{"formula": "Re", "sg": "P63/mmc, #194", "case": "F at a vacancy trap site, vacancies in equilibrium, under 1 bar each of HF and H2, if no compound forms", "xc": "r²SCAN+rVV10 on rescaled r²SCAN geometries", "remark": "not checked against measurements", "log10 of the solubility in F atoms per host atom (100 °C)": -62.1, "log10 of the solubility in F atoms per host atom (400 °C)": -36.3, "log10 of the solubility in F atoms per host atom (800 °C)": -24.3}